Calculated properties

## cubic InIrOsTi in F-43m
PBEsol+DMFT results
largest lasting magnetic moment of any d shell in the paramagnetic regime: 0.057 Bohr magnetons
highest instantaneous on-site magnetic moment of the d electrons: 1.496 Bohr magnetons
quasiparticle mass renormalization: 1.037

## hexagonal B₆TaTi₂ in P6/mmm
MACE-MPA-0 (machine-learned potential) results
elastic constant C44: 298.7 GPa
Poisson's ratio from the Hill-averaged bulk and shear moduli: 0.148
longitudinal sound speed in the polycrystalline material: 9.285 km/s
aggregate shear-wave velocity VS: 5.966 km/s
Debye temperature ΘD from the average sound velocity: 943.5 K

## orthorhombic B₃CMo₆ in Amm2
SevenNet-0 (machine-learned potential) results
remark: without LO-TO splitting
highest phonon wavenumber at q = 0 (without LO–TO splitting): 624 cm⁻¹

## rhombohedral AlIn₄N₅ in R3m, -4.5% uniaxial strain along [1-100], other dimensions held
PET-OMat-S (machine-learned potential) results
ΔE vs. the undeformed cell: 21.55 meV per atom
uniaxial stress (tension positive): -10.44 GPa

## tetragonal AlGeNi in P4/nmm
MACE-MPA-0 (machine-learned potential) results
elastic constant C44: 43.94 GPa
Poisson's ratio from the Hill-averaged bulk and shear moduli: 0.325
longitudinal sound speed in the polycrystalline material: 5.364 km/s
aggregate shear-wave velocity VS: 2.729 km/s
Debye temperature ΘD from the average sound velocity: 372.6 K

## tetragonal Co₂NbTi₈V in I4/mmm, +2% biaxial strain in the (001) plane
MACE-MPA-0 (machine-learned potential) results
ΔE vs. the undeformed cell: 5.026 meV per atom
half-trace of the in-plane stress tensor (compression negative): 2.562 GPa

## cubic Cl₆PdTl₂ in Fm-3m
HSE06 results
calculated E_gap: 2.3 eV

## cubic GaHfIrMg in F-43m
PBEsol+SOC results
electronic DOS in a window of about ±0.2 eV centered on the Fermi energy: 0.416 states/eV per atom

## tetragonal In₂MgSe₄ in I-42m
HISS results
calculated E_gap: 2.4 eV

## CoGe2 in Fm-3m
optB88-vdW results
volume: 15 Å³/atom

## ZrMoC2 in R3m
HSE12s results
volume: 11 Å³/atom

## Pb4PtS4Se in R-3m
MACE-MPA-0 (machine-learned potential) results
volume: 25 Å³/atom

## tetragonal AlGeV in P4/nmm
PBEsol results
lowest optical-branch frequency at the BZ center (negative for an imaginary mode): 101.1 cm⁻¹

## rhombohedral Cd₂In₂O₅ in R3m, on the lattice of Zn2In2O5
LDA results
calculated smallest valence-to-conduction band gap at the same k-point: 0.353 eV

## triclinic Au₄Br₃IS₄ in P1
HSE06+D3(BJ) results
calculated E_gap: 0.9 eV

## monoclinic Co₂CrTa₂V in C2/m
PBEsol results
electronic DOS in a window of about ±0.2 eV centered on the Fermi energy: 1.391 states/eV per atom
VRH shear modulus G: 105.7 GPa
polycrystalline Young's modulus (Hill): 278.5 GPa
Poisson's ratio from the Hill-averaged bulk and shear moduli: 0.317
longitudinal sound speed in the polycrystalline material: 5.655 km/s
aggregate shear-wave velocity VS: 2.927 km/s